Computed values

1. Hf₃ZrO₈ (P1̄), element: Hf: r2SCAN, with a core hole mean Hf 4f7/2 core-level binding energy from core-hole calculations 14.28 eV, largest Hf 4f7/2 core-level shift between any two sites 0.01 eV